Simulation summary

Si(100)-(2×1), with one OH and one H on each dimer, and every OH on the same side of the row, reaction Ru(dmbd)(CO)3 → Ru(dmbd)(CO)2* + CO (Ru(dmbd)(CO)3 = tricarbonyl(2,3-dimethylbutadiene)ruthenium), 1.18 nm² cell; optB88-vdW//r²SCAN+rVV10 (remark: r2SCAN+rVV10 missed its lab check on barriers); activation barrier (from the adsorbed state) 1.67 eV; transition-state energy (relative to the separated reactants) 0.83 eV